Relaxed structures from a DFT study of the ligand transfer F* + TiCl4 → Cl* + TiFCl3, which hands Cl to a top Sn atom (originally bonded to 6 F; already with 2 Cl in place of as many F) on SnF4(001)

They can include metastable forms and reference structures, such as a clean host or a free molecule. Learned potentials proposed many of the starting structures, and made any amorphous part.

A slab (Cl6F118Sn30Ti), relaxed in r2SCAN+rVV10 with the first 40 atoms held:
155
Lattice="12.8433 0 0 0.0001 12.8432 0 0 0 27.5" pbc="T T F"
F 6.421 -0.001 6
F 2.568 1.284 6
F 11.558 2.568 6
F 7.705 3.852 6
F 3.853 5.136 6
F 0 6.421 6
F 8.99 7.705 6
F 5.137 8.99 6
F 1.284 10.274 6
F 10.274 11.558 6
Sn 6.421 -0.001 7.871
F 4.495 0.642 7.851
F 10.916 0.641 7.852
Sn 2.568 1.284 7.872
F 0.641 1.926 7.852
F 7.064 1.926 7.851
Sn 11.558 2.568 7.872
F 3.21 3.21 7.852
F 9.632 3.211 7.852
Sn 7.705 3.852 7.871
F 5.779 4.495 7.852
F 12.201 4.494 7.852
Sn 3.852 5.137 7.871
F 1.926 5.779 7.852
F 8.348 5.779 7.852
Sn -0.001 6.421 7.871
F 4.495 7.063 7.851
F 10.916 7.063 7.852
Sn 8.99 7.705 7.872
F 0.642 8.347 7.852
F 7.063 8.348 7.852
Sn 5.137 8.989 7.871
F 3.21 9.632 7.852
F 9.633 9.632 7.852
Sn 1.284 10.274 7.872
F 5.779 10.916 7.852
F 12.201 10.916 7.852
Sn 10.274 11.558 7.872
F 1.927 12.2 7.852
F 8.348 12.2 7.852
F 6.418 0 9.76
F 2.567 1.282 9.763
F 5.14 2.556 9.802
F 11.552 2.563 9.76
F 7.7 3.847 9.761
F 1.282 3.861 9.797
F 3.858 5.134 9.761
F 10.269 5.136 9.823
F 6.429 6.43 9.813
F 12.839 6.423 9.761
F 2.574 7.696 9.801
F 8.993 7.712 9.761
F 5.145 8.995 9.761
F 11.556 9.002 9.799
F 1.284 10.274 9.762
F 3.869 11.57 9.802
F 10.276 11.557 9.761
F 12.83 12.832 9.788
F 8.98 1.272 9.865
F 7.712 10.286 9.865
Sn 12.842 0.005 11.676
F 4.523 0.635 11.739
F 10.905 0.616 11.728
F 0.597 1.944 11.661
F 7.05 1.9 11.744
Sn 5.136 2.574 11.69
F 3.209 3.217 11.679
F 9.626 3.215 11.705
Sn 1.281 3.855 11.687
F 5.798 4.494 11.687
F 12.196 4.492 11.702
Sn 10.273 5.136 11.714
F 1.919 5.781 11.693
F 8.348 5.778 11.714
Sn 6.425 6.425 11.703
F 4.5 7.065 11.699
F 10.908 7.063 11.691
Sn 2.573 7.705 11.692
F 0.646 8.338 11.677
F 7.067 8.348 11.72
Sn 11.563 8.985 11.686
F 3.25 9.617 11.664
F 9.646 9.653 11.738
F 5.792 10.947 11.746
F 12.187 10.922 11.735
Sn 3.853 11.556 11.69
F 1.923 12.195 11.669
Sn 8.988 1.287 11.757
Sn 7.711 10.277 11.756
F 8.332 12.208 11.772
F 2.471 1.321 13.53
F 0.001 0.037 13.562
F 9.004 1.347 13.643
F 5.142 2.611 13.576
F 1.265 3.854 13.577
F 3.854 5.145 13.618
F 10.266 5.132 13.605
F 6.425 6.413 13.594
F 2.573 7.685 13.581
F 11.583 8.957 13.572
F 1.419 10.201 13.57
F 7.704 10.218 13.643
F 3.842 11.547 13.575
F 11.477 2.582 13.706
F 7.736 3.831 13.698
F 12.807 6.402 13.656
F 9.018 7.685 13.683
F 5.129 9.002 13.683
F 10.073 11.625 13.835
F 6.657 12.754 14.006
F 12.311 10.97 15.214
F 4.438 0.752 15.253
Sn 2.507 1.289 15.422
F 0.579 1.855 15.497
F 3.121 3.228 15.498
F 5.745 4.427 15.536
Sn 3.84 5.127 15.508
F 1.941 5.826 15.524
Sn 12.839 6.41 15.545
F 0.57 8.359 15.524
F 7.11 8.444 15.541
Sn 1.328 10.245 15.459
F 2.007 12.163 15.464
Sn 11.526 2.566 15.594
Sn 7.684 3.855 15.584
F 12.247 4.468 15.595
F 8.275 5.799 15.604
F 10.879 6.927 15.644
F 4.57 7.022 15.563
Sn 9.005 7.701 15.572
Sn 5.151 8.972 15.572
F 3.182 9.465 15.639
F 9.926 9.509 15.61
F 10.828 0.657 15.674
F 7.11 1.919 15.717
F 9.622 3.27 15.724
F 5.487 10.968 15.68
Sn 10.426 11.493 15.69
Sn 6.241 0.042 15.848
Cl 8.241 11.746 16.742
F 2.554 1.261 17.296
F 1.201 10.331 17.325
F 3.835 5.096 17.381
F 0.081 6.446 17.415
F 8.907 7.786 17.441
F 5.214 8.91 17.445
F 11.704 2.544 17.457
F 7.557 3.957 17.469
F 11.035 11.368 17.469
Cl 5.567 0.343 18.005
Cl 10.158 5.118 18.569
Cl 8.975 1.61 18.783
Ti 9.048 3.606 19.703
Cl 7.114 4.291 20.419
Cl 10.219 3.309 21.5

A slab (Cl3F117Sn30), relaxed in r2SCAN+rVV10 with the first 40 atoms held:
150
Lattice="12.8433 0 0 0.0001 12.8432 0 0 0 27.5" pbc="T T F"
F 6.421 -0.001 6
F 2.568 1.284 6
F 11.558 2.568 6
F 7.705 3.852 6
F 3.853 5.136 6
F 0 6.421 6
F 8.99 7.705 6
F 5.137 8.99 6
F 1.284 10.274 6
F 10.274 11.558 6
Sn 6.421 -0.001 7.871
F 4.495 0.642 7.851
F 10.916 0.641 7.852
Sn 2.568 1.284 7.872
F 0.641 1.926 7.852
F 7.064 1.926 7.851
Sn 11.558 2.568 7.872
F 3.21 3.21 7.852
F 9.632 3.211 7.852
Sn 7.705 3.852 7.871
F 5.779 4.495 7.852
F 12.201 4.494 7.852
Sn 3.852 5.137 7.871
F 1.926 5.779 7.852
F 8.348 5.779 7.852
Sn -0.001 6.421 7.871
F 4.495 7.063 7.851
F 10.916 7.063 7.852
Sn 8.99 7.705 7.872
F 0.642 8.347 7.852
F 7.063 8.348 7.852
Sn 5.137 8.989 7.871
F 3.21 9.632 7.852
F 9.633 9.632 7.852
Sn 1.284 10.274 7.872
F 5.779 10.916 7.852
F 12.201 10.916 7.852
Sn 10.274 11.558 7.872
F 1.927 12.2 7.852
F 8.348 12.2 7.852
F 2.574 1.282 9.762
F 11.546 2.565 9.761
F 7.703 3.849 9.761
F 1.289 3.855 9.801
F 3.864 5.129 9.761
F 10.257 5.142 9.798
F 6.439 6.406 9.8
F 12.836 6.421 9.761
F 2.563 7.695 9.792
F 8.991 7.712 9.762
F 5.146 8.992 9.761
F 11.556 9.006 9.8
F 1.283 10.277 9.762
F 7.712 10.3 9.844
F 3.867 11.57 9.796
F 10.272 11.563 9.76
F 6.418 12.841 9.76
F 12.84 12.832 9.797
F 8.961 1.274 9.882
F 5.16 2.554 9.856
F 3.234 9.618 11.649
Sn 0.001 0.005 11.687
F 10.91 0.606 11.705
F 0.609 1.94 11.672
Sn 5.138 2.568 11.745
F 3.212 3.217 11.689
F 9.599 3.231 11.71
Sn 1.286 3.852 11.693
F 5.825 4.48 11.734
F 12.2 4.483 11.677
Sn 10.28 5.138 11.687
F 1.926 5.776 11.691
Sn 6.42 6.424 11.688
F 4.486 7.035 11.66
F 10.909 7.067 11.673
Sn 2.569 7.702 11.684
F 0.643 8.342 11.674
F 7.071 8.346 11.678
Sn 11.561 8.989 11.689
F 9.659 9.701 11.716
Sn 7.711 10.276 11.734
F 12.187 10.924 11.741
F 5.79 10.954 11.745
Sn 3.848 11.551 11.684
F 1.926 12.206 11.675
F 4.53 0.624 11.758
Sn 8.995 1.289 11.773
F 7.05 1.884 11.813
F 8.343 5.762 11.752
F 8.307 12.218 11.806
F 12.833 0.032 13.575
F 2.477 1.315 13.582
F 9.129 1.349 13.646
F 5.068 2.579 13.63
F 1.276 3.853 13.583
F 10.311 5.121 13.574
F 6.394 6.445 13.575
F 12.838 6.4 13.625
F 2.567 7.689 13.573
F 9.058 7.833 13.592
F 5.083 8.915 13.589
F 11.582 8.962 13.575
F 1.396 10.232 13.565
F 7.669 10.23 13.618
F 3.834 11.538 13.57
F 11.535 2.575 13.72
F 3.872 5.138 13.658
F 7.584 3.572 13.945
F 9.99 11.629 13.955
F 6.887 0.256 14.443
F 8.4 5.81 15.212
F 12.259 10.907 15.235
F 4.412 0.606 15.366
F 5.751 10.872 15.371
Sn 2.52 1.292 15.472
F 3.227 3.198 15.53
Sn 3.834 5.132 15.547
F 1.905 5.742 15.531
Sn 12.841 6.419 15.515
F 10.917 7.034 15.549
Sn 9.007 7.712 15.48
F 0.666 8.336 15.499
F 7.075 8.333 15.473
Sn 5.144 8.953 15.479
Sn 1.311 10.261 15.455
F 1.901 12.205 15.506
F 0.613 1.944 15.585
Sn 11.524 2.579 15.607
F 12.174 4.503 15.587
F 4.393 7.082 15.598
F 3.234 9.639 15.591
F 10.919 0.641 15.728
F 9.591 3.188 15.742
F 5.815 4.735 15.661
F 9.805 9.557 15.713
Sn 7.714 3.993 15.783
Sn 10.409 11.509 15.794
Sn 6.152 12.719 16.146
Cl 6.677 2.145 17.035
Cl 8.325 11.892 17.048
F 2.596 1.288 17.348
F 8.89 7.575 17.345
F 1.207 10.293 17.325
F 3.778 5.084 17.42
F 0.026 6.461 17.388
F 5.251 8.994 17.352
F 11.596 2.61 17.481
F 7.998 4.661 17.523
F 11.113 11.347 17.535
Cl 5.112 12.178 18.111

A slab (Cl6F118Sn30Ti), relaxed in r2SCAN+rVV10 with the first 40 atoms held:
155
Lattice="12.8433 0 0 0.0001 12.8432 0 0 0 27.5" pbc="T T F"
F 6.421 -0.001 6
F 2.568 1.284 6
F 11.558 2.568 6
F 7.705 3.852 6
F 3.853 5.136 6
F 0 6.421 6
F 8.99 7.705 6
F 5.137 8.99 6
F 1.284 10.274 6
F 10.274 11.558 6
Sn 6.421 -0.001 7.871
F 4.495 0.642 7.851
F 10.916 0.641 7.852
Sn 2.568 1.284 7.872
F 0.641 1.926 7.852
F 7.064 1.926 7.851
Sn 11.558 2.568 7.872
F 3.21 3.21 7.852
F 9.632 3.211 7.852
Sn 7.705 3.852 7.871
F 5.779 4.495 7.852
F 12.201 4.494 7.852
Sn 3.852 5.137 7.871
F 1.926 5.779 7.852
F 8.348 5.779 7.852
Sn -0.001 6.421 7.871
F 4.495 7.063 7.851
F 10.916 7.063 7.852
Sn 8.99 7.705 7.872
F 0.642 8.347 7.852
F 7.063 8.348 7.852
Sn 5.137 8.989 7.871
F 3.21 9.632 7.852
F 9.633 9.632 7.852
Sn 1.284 10.274 7.872
F 5.779 10.916 7.852
F 12.201 10.916 7.852
Sn 10.274 11.558 7.872
F 1.927 12.2 7.852
F 8.348 12.2 7.852
F 6.419 0 9.76
F 2.567 1.282 9.763
F 5.139 2.557 9.801
F 11.553 2.564 9.76
F 7.7 3.847 9.761
F 1.282 3.861 9.797
F 3.858 5.134 9.761
F 10.269 5.135 9.822
F 6.429 6.429 9.813
F 12.839 6.423 9.761
F 2.574 7.697 9.801
F 8.993 7.712 9.761
F 5.145 8.995 9.761
F 11.556 9.003 9.799
F 1.283 10.275 9.762
F 3.868 11.57 9.802
F 10.276 11.557 9.761
F 12.829 12.832 9.789
F 8.982 1.272 9.866
F 7.714 10.285 9.866
Sn 12.842 0.005 11.677
F 4.523 0.635 11.736
F 10.905 0.616 11.729
F 0.596 1.944 11.661
F 7.051 1.901 11.74
Sn 5.136 2.574 11.69
F 3.209 3.217 11.679
F 9.626 3.214 11.705
Sn 1.281 3.855 11.687
F 5.797 4.494 11.688
F 12.196 4.492 11.702
Sn 10.272 5.135 11.713
F 1.919 5.781 11.692
F 8.348 5.778 11.713
Sn 6.425 6.425 11.703
F 4.5 7.065 11.698
F 10.908 7.063 11.69
Sn 2.573 7.705 11.692
F 0.646 8.339 11.676
F 7.067 8.348 11.72
Sn 11.563 8.984 11.686
F 3.251 9.617 11.664
F 9.646 9.653 11.738
F 5.792 10.945 11.743
F 12.187 10.922 11.737
Sn 3.854 11.555 11.691
F 1.923 12.194 11.67
Sn 8.988 1.286 11.758
Sn 7.71 10.277 11.757
F 8.332 12.208 11.77
F 2.471 1.323 13.529
F 0.002 0.038 13.563
F 9.001 1.345 13.644
F 5.144 2.608 13.576
F 1.265 3.855 13.576
F 3.85 5.145 13.615
F 10.267 5.133 13.604
F 6.425 6.414 13.594
F 2.573 7.685 13.581
F 11.583 8.955 13.572
F 1.422 10.201 13.568
F 7.703 10.222 13.644
F 3.845 11.548 13.576
F 11.477 2.583 13.705
F 7.739 3.831 13.695
F 12.811 6.402 13.653
F 9.016 7.688 13.68
F 5.13 9.001 13.683
F 10.075 11.626 13.831
F 6.654 12.755 14.008
F 12.309 10.963 15.207
F 4.435 0.748 15.254
Sn 2.506 1.29 15.421
F 0.581 1.864 15.496
F 3.124 3.227 15.496
F 5.746 4.432 15.525
Sn 3.84 5.127 15.505
F 1.94 5.823 15.525
Sn 12.841 6.411 15.543
F 0.575 8.358 15.522
F 7.109 8.441 15.544
Sn 1.328 10.245 15.457
F 2.001 12.165 15.46
Sn 11.526 2.568 15.592
Sn 7.684 3.856 15.582
F 12.243 4.471 15.593
F 8.282 5.798 15.597
F 10.883 6.934 15.638
F 4.566 7.023 15.56
Sn 9.005 7.701 15.569
Sn 5.152 8.972 15.572
F 3.184 9.47 15.638
F 9.915 9.514 15.609
F 10.837 0.656 15.671
F 7.106 1.921 15.718
F 9.621 3.269 15.724
F 5.495 10.966 15.685
Sn 10.428 11.494 15.686
Sn 6.24 0.044 15.852
Cl 8.249 11.765 16.746
F 2.555 1.259 17.294
F 1.199 10.334 17.323
F 3.839 5.092 17.378
F 0.079 6.447 17.413
F 8.913 7.778 17.439
F 5.211 8.906 17.445
F 11.702 2.544 17.456
F 7.552 3.964 17.463
F 11.039 11.366 17.465
Cl 5.568 0.347 18.009
Cl 10.167 5.111 18.586
Cl 8.975 1.614 18.8
Ti 9.073 3.601 19.734
Cl 7.138 4.292 20.44
Cl 10.252 3.298 21.525
